Calculated properties

compound, system, theory, remark, result
amorphous HfO2 with 6.7 OH per nm², "tetrakis(dimethylamido)hafnium adsorbed on a full inhibitor layer of isopropanol (bound by iPrOH + OH* → C3H7O* + H2O; 5.0 per nm²), less one molecule per cell,, 1.19 nm² cell", transition-state theory on ωB97M-V//r²SCAN+rVV10, not checked against measurements; one patch of a glass that a learned potential made; with estimated vibrations, "lg(k_des/s⁻¹), molecular desorption, T = 150 °C 10.8; lg(k_des/s⁻¹), molecular desorption, T = 250 °C 12.4"
amorphous SiO2 with 4.1 OH/nm², "Co(CO)3(NO) adsorbed on a full inhibitor layer of (dimethylamino)trimethylsilane (bound by SiMe3(NMe2) + H* → SiC3H9* + C2H7N; 2.8 per nm²), in-plane cell area 1.45 nm²", transition-state theory on HSE06-D3(BJ)//r²SCAN+rVV10, not checked against measurements; its electronic state is in doubt; one patch of a glass that a learned potential made; the slab has a lower form; with estimated vibrations, "lg(k_des/s⁻¹), molecular desorption, T = 150 °C 12.4"
TiN(100) (clean surface), "bis(ethylcyclopentadienyl)ruthenium adsorbed on a full inhibitor layer of (dimethylamino)dimethyl(octyl)silane (bound by SiMe2(nOct)(NMe2) → SiC12H28N* + ½ H2; 1.1 per nm²), less one molecule per cell,, in-plane cell area 1.78 nm², pressure of the gas 10 Pa", transition-state theory on optB88-vdW//r²SCAN+rVV10, not checked against measurements; its electronic state is in doubt; with estimated vibrations, "log10 of the equilibrium fractional coverage of the molecular (non-dissociated) precursor state at 250 °C, ignoring its reactions -1.6"